Crystal, Symmetry, System, Functional, Remark, Result
orthorhombic manganese monophosphide, No. 62, "(001) slab, 8.7 Å thick layer", GGA-PBEsol, -, work function 5.0 eV
orthorhombic ordered Mg0.75Zn0.25F2, No. 47, -, r²SCAN, -, calculated widest band gap in the vicinity of the Fermi level 6.077 eV; calculated gap between the highest occupied and lowest unoccupied levels 6.077 eV
rhombohedral MgCdZn2S4, No. 160, "Al_{Zn} (site 1 of 2), 1 out of 8", GGA-PBEsol, doubtful, ΔE_sub 0.7 eV
AlGaHfMoO8, Cm, -, GGA-PBEsol, doubtful, electron band mass 2.17 m_e